Simulation summary

| compound | space group | case | functional | mean density of states in a window of roughly ±0.4 eV centred on EF [states/eV per atom] |
|---|---|---|---|---|
| TaSi3C4 | P3m1 | neutral C vacancy (site 2 of 4), 32-atom cell | LDA | 0.304 |
| TaNbN2 | Pmm2 | point defect C_N (next to 4 Nb and 2 Ta), 25% C doping | PBEsol | 0.329 |